Computed values

Q: What does ωB97M-V//ωB97X-D3(BJ) give for gaseous AlO2 (name: aluminium dioxide) (remark: a ground state's spin is unsure; spin-contaminated)?
A: The cation energy change on optimisation from the neutral molecule's geometry (cation isomerises) is -0.21 eV.

Q: What does ωB97M-V//ωB97X-D3(BJ) give for gaseous AlBr3(PMe3) (name: tribromo(trimethylphosphine)aluminium)?
A: The cation relaxation energy (E<sub>relaxed</sub> − E<sub>neutral</sub> geometry) is -0.65 eV.

Q: What does ωB97M-V//ωB97X-D3(BJ) give for gaseous TaOF3 (name: trifluorooxotantalum)?
A: The cation relaxation energy (E<sub>relaxed</sub> − E<sub>neutral</sub> geometry) is -0.89 eV.

Q: What does ωB97M-V//ωB97X-D3(BJ) give for gaseous BMe3 (name: trimethylborane)?
A: The cation relaxation energy (E<sub>relaxed</sub> − E<sub>neutral</sub> geometry) is -0.94 eV.

Q: What does ωB97M-V//ωB97X-D3(BJ) give for gaseous InMe2Br (name: bromodimethylindium)?
A: The cation relaxation energy (E<sub>relaxed</sub> − E<sub>neutral</sub> geometry) is -0.64 eV.

Q: What does ωB97M-V//ωB97X-D3(BJ) give for gaseous Zn(iPr)2 (name: diisopropylzinc)?
A: The cation relaxation energy (E<sub>relaxed</sub> − E<sub>neutral</sub> geometry) is -0.46 eV.

Q: What does ωB97M-V//ωB97X-D3(BJ) give for gaseous C2F3I (name: trifluoroiodoethylene)?
A: The cation relaxation energy (E<sub>relaxed</sub> − E<sub>neutral</sub> geometry) is -0.32 eV.

Q: What does ωB97M-V//ωB97X-D3(BJ) give for gaseous SnH2I (name: dihydridoiodotin)?
A: The cation relaxation energy (E<sub>relaxed</sub> − E<sub>neutral</sub> geometry) is -0.83 eV and the change in anion energy upon geometry optimization from the neutral structure is -0.72 eV.

Task: estimate the ωB97M-V//ωB97X-D3(BJ) result for gaseous BCl(AsH3) (name: (arsine)chloroboron) (remark: the neutral has a lower form).
Answer: cation relaxation energy (E<sub>relaxed</sub> − E<sub>neutral</sub> geometry) -1.91 eV

Task: estimate the ωB97M-V//ωB97X-D3(BJ) result for gaseous Mo(MeCp) (name: (methylcyclopentadienyl)molybdenum).
Answer: cation relaxation energy (E<sub>relaxed</sub> − E<sub>neutral</sub> geometry) -0.47 eV and change in anion energy upon geometry optimization from the neutral structure -0.16 eV

Q: What does ωB97M-V//ωB97X-D3(BJ) give for gaseous CrO2F2 (name: difluorodioxochromium) (remark: spin-contaminated)?
A: The cation relaxation energy (E<sub>relaxed</sub> − E<sub>neutral</sub> geometry) is -0.37 eV.

Q: What does ωB97M-V//ωB97X-D3(BJ) give for gaseous Ge(vinyl) (name: vinylgermanium)?
A: The cation relaxation energy (E<sub>relaxed</sub> − E<sub>neutral</sub> geometry) is -0.16 eV and the change in anion energy upon geometry optimization from the neutral structure is -0.12 eV.

Q: What does ωB97M-V//ωB97X-D3(BJ) give for gaseous MoCp2(OH)2 (name: bis(cyclopentadienyl)dihydroxomolybdenum)?
A: The cation relaxation energy (E<sub>relaxed</sub> − E<sub>neutral</sub> geometry) is -0.36 eV.

Q: What does ωB97M-V//ωB97X-D3(BJ) give for gaseous SnOF (name: fluorooxotin) (remark: a ground state's spin is unsure)?
A: The cation relaxation energy (E<sub>relaxed</sub> − E<sub>neutral</sub> geometry) is -0.39 eV.

Task: estimate the ωB97M-V//ωB97X-D3(BJ) result for gaseous W(CO)3 (name: tricarbonyltungsten).
Answer: cation relaxation energy (E<sub>relaxed</sub> − E<sub>neutral</sub> geometry) -0.24 eV and change in anion energy upon geometry optimization from the neutral structure -0.05 eV

Q: What does ωB97M-V//ωB97X-D3(BJ) give for gaseous (CF3)2C=CH2 (name: hexafluoroisobutene)?
A: The cation relaxation energy (E<sub>relaxed</sub> − E<sub>neutral</sub> geometry) is -0.45 eV.

Task: estimate the ωB97M-V//ωB97X-D3(BJ) result for gaseous AlF2(NH2) (name: amidodifluoroaluminium).
Answer: cation relaxation energy (E<sub>relaxed</sub> − E<sub>neutral</sub> geometry) -0.56 eV

Task: estimate the ωB97M-V//ωB97X-D3(BJ) result for gaseous GeH3Cl (name: chlorogermane).
Answer: cation relaxation energy (E<sub>relaxed</sub> − E<sub>neutral</sub> geometry) -0.29 eV

Task: estimate the ωB97M-V//ωB97X-D3(BJ) result for gaseous ICl2 (name: iodine dichloride) (remark: spin-contaminated).
Answer: cation relaxation energy (E<sub>relaxed</sub> − E<sub>neutral</sub> geometry) -1.38 eV

Task: estimate the ωB97M-V//ωB97X-D3(BJ) result for gaseous BiMe3 (name: trimethylbismuth).
Answer: cation relaxation energy (E<sub>relaxed</sub> − E<sub>neutral</sub> geometry) -0.47 eV

Q: What does ωB97M-V//ωB97X-D3(BJ) give for gaseous SiH(NCO) (name: hydrido(isocyanato)silicon)?
A: The cation relaxation energy (E<sub>relaxed</sub> − E<sub>neutral</sub> geometry) is -0.36 eV and the change in anion energy upon geometry optimization from the neutral structure is -0.17 eV.

Q: What does ωB97M-V//ωB97X-D3(BJ) give for gaseous CaCl2 (name: calcium dichloride)?
A: The cation relaxation energy (E<sub>relaxed</sub> − E<sub>neutral</sub> geometry) is -1.19 eV and the change in anion energy upon geometry optimization from the neutral structure is -0.22 eV.

Q: What does ωB97M-V//ωB97X-D3(BJ) give for gaseous GeH2MeCl (name: chloro(methyl)germane)?
A: The cation relaxation energy (E<sub>relaxed</sub> − E<sub>neutral</sub> geometry) is -0.60 eV.

Q: What does ωB97M-V//ωB97X-D3(BJ) give for gaseous BH(AsH3) (name: (arsine)hydridoboron) (remark: a ground state's spin is unsure; a species has a lower, rearranged form; the neutral has a lower form)?
A: The cation energy change on optimisation from the neutral molecule's geometry (cation isomerises) is -0.91 eV and the energy of the relaxed, rearranged anion relative to the anion at the neutral geometry is -3.61 eV.